- (110)-oriented tungsten with 10.6 × 10¹⁴ oxygen atoms/cm² added to its bare surface, recoil ejection of O from the surface, individual trajectory of oxygen recoiling perpendicularly outward from the very top of the slab, initial kinetic energy 7.486 eV, 3 O–W bonds to the surface, 0 K, 0.85 nm² cell: r2SCAN molecular dynamics restoring force on O at 5.9 fs 5.51 eV/Å, restoring force on O at 13.4 fs 5.25 eV/Å, restoring force on O at 24.58 fs 1.74 eV/Å, restoring force on O at 37.37 fs 0.81 eV/Å, restoring force on O at 58.37 fs 0.34 eV/Å